DFT results

Nb3N in Pnma, single silicon impurity atom | DFT (r2SCAN) | heat of solution of Si on N's site: 1.72 eV | heat of solution of Si on N's site at saturation: 3.69 eV | change of volume by one atom of Si on N's site: 11.6 Å³